{"compound": "a bilayer of α-In2Se3-type Al2Te3 (fourfold side down) on α-In2Se3-type Al2Te3 (fourfold side up) in AcBbA BaAcB stacking", "system": "sites lettered from the bottom, anions in capitals", "method": "DFT-LDA", "remark": "not checked against measurements", "VBM energy with the top-side vacuum level set to zero [eV]": -5.696, "CBM energy referenced to the top-surface vacuum level [eV]": -5.046}
{"compound": "HfSSe (Se-Hf-S from the bottom) on ZrS2 bilayer in AbC BcA stacking", "system": "sites lettered from the bottom, anions in capitals, strained to a common lattice", "method": "optB86b-vdW", "remark": "not checked against measurements", "VBM energy with the top-side vacuum level set to zero [eV]": -5.841, "CBM energy referenced to the top-surface vacuum level [eV]": -5.420}
{"compound": "antiparallel bilayer MgBr2 with AbC AcB stacking", "system": "sites lettered from the bottom, anions in capitals", "method": "HSE06 on r2SCAN+rVV10 geometries", "remark": "not checked against measurements", "VBM at Γ relative to the vacuum level above [eV]": -8.163, "proportion of the valence-band-edge state localised in layer 1 from the bottom [%]": 46, "proportion of the valence-band-edge state localised in layer 2 from the bottom [%]": 54, "energy of the conduction band bottom at the zone centre with the top-side vacuum level set to zero [eV]": -2.246, "fraction of the CBM state localized on layer 1 from the bottom [%]": 51, "fraction of the CBM state localized on layer 2 from the bottom [%]": 49}
{"compound": "monolayer SnS2 on a polar monolayer of α-In2Se3-type Al2Se3", "system": "1×1 on 1×1 cells, the polar layer strained to fit, the polar layer's dipole away from SnS2, which lies on its sixfold side", "method": "rev-vdW-DF2 with spin-orbit coupling", "remark": "not checked against measurements", "VBM at Γ relative to the vacuum level above [eV]": -6.439, "proportion of the valence-band-edge state localised in layer 1 from the bottom [%]": 100, "proportion of the valence-band-edge state localised in layer 2 from the bottom [%]": 0.00, "CBM energy at the M point referenced to the top-surface vacuum level [eV]": -5.453, "fraction of the CBM state localized on layer 1 from the bottom [%]": 6, "fraction of the CBM state localized on layer 2 from the bottom [%]": 94}
{"compound": "bilayer of GaSe-type GaInS2 (S-Ga-In-S from the bottom) on SnS2 in AbC BaaB stacking", "system": "sites lettered from the bottom, anions in capitals, strained to a common lattice", "method": "rev-vdW-DF2 with spin-orbit coupling", "remark": "not checked against measurements", "VBM relative to the vacuum level above (at 0.28 of the way from Γ to K) [eV]": -6.679, "proportion of the valence-band-edge state localised in layer 1 from the bottom [%]": 11, "proportion of the valence-band-edge state localised in layer 2 from the bottom [%]": 89, "CBM energy at the M point referenced to the top-surface vacuum level [eV]": -5.872, "fraction of the CBM state localized on layer 1 from the bottom [%]": 99, "fraction of the CBM state localized on layer 2 from the bottom [%]": 1}
{"compound": "an antiparallel bilayer of Bi2Te3 in AbCaB CbAcB stacking", "system": "sites lettered from the bottom, anions in capitals", "method": "r2SCAN+rVV10", "remark": "not checked against measurements", "VBM relative to the vacuum level above (at 0.04 of the way from Γ to K) [eV]": -5.299, "proportion of the valence-band-edge state localised in layer 1 from the bottom [%]": 49, "proportion of the valence-band-edge state localised in layer 2 from the bottom [%]": 51, "energy of the conduction band bottom at the zone centre with the top-side vacuum level set to zero [eV]": -4.338, "fraction of the CBM state localized on layer 1 from the bottom [%]": 42, "fraction of the CBM state localized on layer 2 from the bottom [%]": 58}
{"compound": "4-layer GaSe slab in the AbbA/CaaC/AbbA/BccB stacking order", "system": "sites lettered from the bottom, anions in capitals", "method": "DFT-LDA", "remark": "not checked against measurements", "VBM energy with the top-side vacuum level set to zero [eV]": -5.356, "CBM energy referenced to the top-surface vacuum level [eV]": -4.163}
{"compound": "single PtSe2 sheet on a polar monolayer Al2Se3 substrate of the α-In2Se3 structure type", "system": "1×1 on 1×1 cells, the polar layer strained to fit, the polar layer's dipole towards PtSe2, which lies on its fourfold side", "method": "HSE06 on r2SCAN+rVV10 geometries", "remark": "not checked against measurements", "Ev relative to the top-surface vacuum level (maximum at k = 0.20 × ΓM from Γ) [eV]": -5.081, "proportion of the valence-band-edge state localised in layer 1 from the bottom [%]": 100, "proportion of the valence-band-edge state localised in layer 2 from the bottom [%]": 0.00, "conduction band minimum (CBM) relative to the top-side vacuum level, at 0.44 of the way from Γ to M [eV]": -4.143, "fraction of the CBM state localized on layer 1 from the bottom [%]": 2, "fraction of the CBM state localized on layer 2 from the bottom [%]": 98}
{"compound": "anti-aligned MgCl2-on-SnS2 bilayer in the AbC BaC registry", "system": "sites lettered from the bottom, anions in capitals, strained to a common lattice", "method": "rev-vdW-DF2", "remark": "not checked against measurements", "VBM energy with the top-side vacuum level set to zero [eV]": -6.802, "CBM energy referenced to the top-surface vacuum level [eV]": -5.339}
{"compound": "bilayer of GaSe-type Ga2SeTe (Te-Ga-Ga-Se from the bottom) on SnSe2 in AbC BccB stacking", "system": "sites lettered from the bottom, anions in capitals, strained to a common lattice", "method": "DFT-LDA", "remark": "not checked against measurements; rough, as the gap is nearly or fully closed", "VBM energy with the top-side vacuum level set to zero [eV]": -5.308, "CBM energy referenced to the top-surface vacuum level [eV]": -5.426}
{"compound": "monolayer of Ga2Se2Te adopting the α-In2Se3 structure, layer sequence Te–Ga–Se–Ga–Se from top to bottom", "system": "the polar form is the one with its fourfold metal below, in the reversed form with its fourfold metal above, on the polar form's lattice", "method": "DFT (r2SCAN)", "remark": "not checked against measurements", "VBM energy with the top-side vacuum level set to zero [eV]": -5.044, "CBM energy referenced to the top-surface vacuum level [eV]": -3.467}
{"compound": "a bilayer of MoSiGeN4 (N-Ge-N-Mo-N-Si-N from the bottom) on WSi2N4 in AbBcBbA BcCaCcB stacking", "system": "sites lettered from the bottom, anions in capitals, strained to a common lattice", "method": "HSE06 on r2SCAN+rVV10 geometries", "remark": "not checked against measurements", "VBM at Γ relative to the vacuum level above [eV]": -4.745, "proportion of the valence-band-edge state localised in layer 1 from the bottom [%]": 99, "proportion of the valence-band-edge state localised in layer 2 from the bottom [%]": 1, "CB edge position (K point) vs. top vacuum level [eV]": -3.635, "fraction of the CBM state localized on layer 1 from the bottom [%]": 0.00, "fraction of the CBM state localized on layer 2 from the bottom [%]": 100}
{"compound": "NbOI2-type monolayer TaOFCl oriented with F above and Cl below", "system": "relaxed from a polar start", "method": "DFT (PBEsol)", "remark": "not checked against measurements; it has no polar well", "VBM energy with the top-side vacuum level set to zero [eV]": -5.978, "CBM energy referenced to the top-surface vacuum level [eV]": -5.538}
{"compound": "4-layer GaS slab in the AbbA/CaaC/AbbA/BccB stacking order", "system": "sites lettered from the bottom, anions in capitals", "method": "DFT-LDA", "remark": "not checked against measurements", "VBM energy with the top-side vacuum level set to zero [eV]": -5.826, "CBM energy referenced to the top-surface vacuum level [eV]": -4.225}
{"compound": "a 5-layer stack of H-MoTe2 in AbA BcB AbA CaC AbA stacking", "system": "sites lettered from the bottom, anions in capitals", "method": "HSE06 on r2SCAN+rVV10 geometries", "remark": "not checked against measurements", "VBM at Γ relative to the vacuum level above [eV]": -5.125, "proportion of the valence-band-edge state localised in layer 1 from the bottom [%]": 11, "proportion of the valence-band-edge state localised in layer 2 from the bottom [%]": 46, "proportion of the valence-band-edge state localised in layer 3 from the bottom [%]": 33, "proportion of the valence-band-edge state localised in layer 4 from the bottom [%]": 8, "proportion of the valence-band-edge state localised in layer 5 from the bottom [%]": 1}
{"compound": "4-layer stack of WSi2N4 in AbBcBbA BcCaCcB CaAbAaC BcCaCcB stacking", "system": "sites lettered from the bottom, anions in capitals", "method": "optB86b-vdW", "remark": "not checked against measurements", "VBM energy with the top-side vacuum level set to zero [eV]": -5.164, "CBM energy referenced to the top-surface vacuum level [eV]": -3.375}
{"compound": "ZrSSe (Se-Zr-S from the bottom) on SnS2 bilayer in AbC BcA stacking", "system": "sites lettered from the bottom, anions in capitals, strained to a common lattice", "method": "rev-vdW-DF2", "remark": "not checked against measurements", "VBM energy with the top-side vacuum level set to zero [eV]": -5.939, "CBM energy referenced to the top-surface vacuum level [eV]": -5.467}
{"compound": "bilayer of GaSe-type GaInS2 (S-In-Ga-S from the bottom) on SnSe2 in AbC AccA stacking", "system": "sites lettered from the bottom, anions in capitals, strained to a common lattice", "method": "rev-vdW-DF2 with spin-orbit coupling", "remark": "not checked against measurements", "VBM at Γ relative to the vacuum level above [eV]": -5.673, "proportion of the valence-band-edge state localised in layer 1 from the bottom [%]": 100, "proportion of the valence-band-edge state localised in layer 2 from the bottom [%]": 0.00, "CBM energy at the M point referenced to the top-surface vacuum level [eV]": -5.107, "fraction of the CBM state localized on layer 1 from the bottom [%]": 96, "fraction of the CBM state localized on layer 2 from the bottom [%]": 4}
{"compound": "bilayer of SnSSe (S-Sn-Se from the bottom) on SnSSe (Se-Sn-S from the bottom) in AcB CbA stacking", "system": "sites lettered from the bottom, anions in capitals", "method": "r2SCAN+rVV10", "remark": "not checked against measurements", "Ev relative to the top-surface vacuum level (maximum at k = 0.08 × ΓM from Γ) [eV]": -6.374, "proportion of the valence-band-edge state localised in layer 1 from the bottom [%]": 50, "proportion of the valence-band-edge state localised in layer 2 from the bottom [%]": 50, "CBM energy at the M point referenced to the top-surface vacuum level [eV]": -5.269, "fraction of the CBM state localized on layer 1 from the bottom [%]": 50, "fraction of the CBM state localized on layer 2 from the bottom [%]": 50}
{"compound": "a bilayer of PtSSe (Se-Pt-S from the bottom) on HfS2 in AbC BaC stacking", "system": "sites lettered from the bottom, anions in capitals, strained to a common lattice", "method": "DFT-LDA", "remark": "not checked against measurements", "VBM energy with the top-side vacuum level set to zero [eV]": -6.506, "CBM energy referenced to the top-surface vacuum level [eV]": -6.234}
{"compound": "6L MoS2 stack with AbA BcB AbA CaC AbA BcB stacking", "system": "sites lettered from the bottom, anions in capitals", "method": "rev-vdW-DF2 with spin-orbit coupling", "remark": "not checked against measurements", "VBM at Γ relative to the vacuum level above [eV]": -5.565, "proportion of the valence-band-edge state localised in layer 1 from the bottom [%]": 8, "proportion of the valence-band-edge state localised in layer 2 from the bottom [%]": 35, "proportion of the valence-band-edge state localised in layer 3 from the bottom [%]": 32, "proportion of the valence-band-edge state localised in layer 4 from the bottom [%]": 15, "proportion of the valence-band-edge state localised in layer 5 from the bottom [%]": 8}
{"compound": "bilayer of SnSSe (Se-Sn-S from the bottom) on SnS2 in AbC BaC stacking", "system": "sites lettered from the bottom, anions in capitals, strained to a common lattice", "method": "rev-vdW-DF2", "remark": "not checked against measurements", "VBM energy with the top-side vacuum level set to zero [eV]": -6.384, "CBM energy referenced to the top-surface vacuum level [eV]": -5.795}
{"compound": "bilayer of ZrSSe (Se-Zr-S from the bottom) on ZrSe2 in AbC AcB stacking", "system": "sites lettered from the bottom, anions in capitals, strained to a common lattice", "method": "rev-vdW-DF2", "remark": "not checked against measurements", "VBM energy with the top-side vacuum level set to zero [eV]": -5.553, "CBM energy referenced to the top-surface vacuum level [eV]": -5.298}
{"compound": "a bilayer of WSSe (S-W-Se from the bottom) on WSSe (Se-W-S from the bottom) in AbA BcB stacking", "system": "under a vertical pressure of 2 GPa, sites lettered from the bottom, anions in capitals", "method": "DFT-LDA", "remark": "not checked against measurements", "VBM energy with the top-side vacuum level set to zero [eV]": -4.555, "CBM energy referenced to the top-surface vacuum level [eV]": -3.756}